- TiAgIn (P63/mmc), (11-20) surface, 4.6 Å film: DFT-PBEsol vacuum work function 4.45 eV
- cubic CoHfIrSc (110) surface (F-43m), 4.5 Å thick film: DFT-PBEsol vacuum work function 3.87 eV
- cubic CuGaIrV (110) surface (F-43m), 14.7 Å thick film: DFT-PBEsol vacuum work function 4.82 eV
- ZrTa2WC4 (R3m), (11-20) surface, 7.9 Å film: DFT-PBEsol vacuum work function 3.96 eV
- SrAu2Cu (R-3m), (11-20) surface, 11.1 Å film: HISS vacuum work function 3.54 eV
- bct Sn (101) surface (I4/mmm), 12.8 Å thick film: DFT-r2SCAN vacuum work function 4.14 eV [measured: Sn (hexagonal): work function = 4.38 eV (photoelectric effect)]
- cubic MgRhZnZr (110) surface (F-43m), 4.5 Å thick film: r2SCAN-L vacuum work function 3.68 eV
- tetragonal Ni8W (001) surface (I4/mmm), 5.3 Å thick film: DFT-PBEsol vacuum work function 5.00 eV
- FePt4Pd4 (I4/mmm), (110) surface, 11.6 Å film: DFT (LDA) vacuum work function 5.54 eV
- hexagonal GaMg2 (10-10) surface (P-62m), 13.4 Å thick film: DFT (LDA) vacuum work function 4.01 eV
- YPd2Zn4 (P42/mnm), (100) surface, 11.0 Å film: HISS vacuum work function 4.06 eV
- tetragonal F6HgNaRb2 (100) surface (I4/m), 6.1 Å thick film: DFT-r2SCAN vacuum work function 7.36 eV
- rhombohedral Au2In2Pd3Sn (11-20) surface (R3m), 4.4 Å thick film: DFT-r2SCAN vacuum work function 4.53 eV
- MgAuZn2 (I4/mmm), (100) surface, 8.1 Å film: HISS+SOC vacuum work function 4.05 eV
- cubic CoFeGaSi (110) surface (F-43m), 7.9 Å thick film: DFT-PBEsol vacuum work function 4.96 eV
- tetragonal ordered Hf0.8Zr0.2Co (110) surface (P4/mmm), 4.4 Å thick film: DFT-HSE06 (remark: doubtful) vacuum work function 4.07 eV
- tetragonal In3Sc2 (110) surface (P4/m), 10.0 Å thick film: DFT-HSE06 vacuum work function 3.44 eV
- tetragonal FeIr4Ru4 (100) surface (I4/mmm), 8.0 Å thick film: r2SCAN+rVV10 vacuum work function 4.69 eV
- orthorhombic Fe2MnNi3 (010) surface (Amm2), 5.2 Å thick film: HISS vacuum work function 4.07 eV
- hexagonal AlTi2 (10-10) surface (P-62m), 17.3 Å thick film: SG4 vacuum work function 3.37 eV
- tetragonal BaCa2OSb2Sr (100) surface (I4mm), 7.2 Å thick film: r2SCAN+rVV10 vacuum work function 3.25 eV
- hexagonal AuGa3Ge2La3 (10-10) surface (P-62m), 6.3 Å thick film: N12 vacuum work function 2.25 eV
- tetragonal SnTiZr (001) surface (I4/mmm), 7.8 Å thick film: PBEsol+SOC vacuum work function 3.62 eV
- Sc2Cu2Zn3 (C2/m), (100) surface, 4.2 Å film: DFT-HSE06 vacuum work function 3.32 eV
- YScPd (Pnma), (001) surface, 16.6 Å film: DFT-PBEsol vacuum work function 2.88 eV
- monoclinic Hf2NiP (010) surface (P2_1/m), 5.3 Å thick film: DFT-HSE06 vacuum work function 3.51 eV
- orthorhombic MoNbW4 (010) surface (Amm2), 9.5 Å thick film: r2SCAN+SOC vacuum work function 4.22 eV
- rhombohedral Au6BaGe (11-20) surface (R-3m), 10.2 Å thick film: WC vacuum work function 4.32 eV
- tetragonal Hf5Ru4Zn (110) surface (P4/mmm), 9.1 Å thick film: DFT-HSE06 vacuum work function 4.40 eV
- orthorhombic GeNiTa (001) surface (Pnma), 3.6 Å thick film: DFT-PBEsol vacuum work function 4.18 eV
- ScZrRuCo (P4mm), (110) surface, 4.5 Å film: DFT-PBEsol vacuum work function 3.88 eV
- trigonal Cu4GaPt (10-10) surface (P-3m1), 3.6 Å thick film: SG4 vacuum work function 4.41 eV